Computed values

Within r²SCAN+rVV10, AgScTe2 (P2/m) is found to have a hole eff. mass (6° from bc-plane normal) of 0.18 m₀, an effective hole mass parallel to b of 0.31 m₀ and a hole effective mass at 6 degrees from the crystallographic c direction of 1.0 m₀. Within r²SCAN+rVV10, Ba₈AsP₃Cl₄ (R-3m, #166) is found to have an ab-plane hole mass of 3.1 m₀ and a c-axis hole effective mass of 11 m₀. Within DFT-r2SCAN, Sr₄N₂Se (Cmcm, #63) is found to have an a-axis hole effective mass of 0.70 m₀, an effective hole mass parallel to b of 2.4 m₀ and a c-axis hole effective mass of 3.6 m₀. Within DFT-r2SCAN, the barium platinum titanium oxide Ba₄PtTi₂O₁₀ (Cmce, #64) is found to have an a-axis hole effective mass of 1.9 m₀, a c-axis hole effective mass of 15 m₀ and an effective hole mass parallel to b of 15 m₀.